Simulation summary

AuCd4 intermetallic (I4/mmm) / vdW-DF3-opt2 / calculated band gap 0.00 eV
HfPtMn intermetallic (I4mm) / HSE06 / calculated band gap 0.00 eV
ScMnPt2 (P4/mmm), -2.4% biaxial strain in the (001) plane / PBEsol / calculated band gap 0.00 eV
Pd2Pt6In intermetallic (Imm2), +2.25% (100) biaxial strain / HSE06 / calculated band gap 0.00 eV
Nb4Mo3Ni2 (P-3m1), -0.75% uniaxial strain along [1-100] / HSE06 / calculated band gap 0.00 eV
CaLa2ZrO6 (R3) / WC / calculated band gap 4.37 eV
cubic CaSiO3 perovskite (Pm-3m), at 3 GPa / HSE06 / calculated band gap 6.03 eV
rubidium potassium sodium phosphide (RbKNaP) (P63mc) / LDA / calculated band gap 0.47 eV
ruthenium titanium oxide (RuTi2O6) (P312) / HLE17 / calculated band gap 0.00 eV
cadmium tin copper selenide (Cd2SnCuSe4) (Imm2) / MVS / calculated band gap 0.00 eV
NbOs3 intermetallic (Pm-3m) / HSE06 / calculated band gap 0.00 eV
CaPt4In2Sn intermetallic (R-3m), fixed CaAu4In2Sn cell / BLYP / calculated band gap 0.00 eV
Ba2SbTaO6 (R-3), P = 6 GPa / PBEsol / calculated band gap 1.43 eV
TiZnGa2 intermetallic (P4/mmm) / HSE06 / calculated band gap 0.00 eV
C10H6O6 (C2/c), at 1 GPa / evGW0@r²SCAN / calculated band gap 4.88 eV
SrPbGe2O6 (Fm-3m) / SCAN0 / calculated band gap 2.36 eV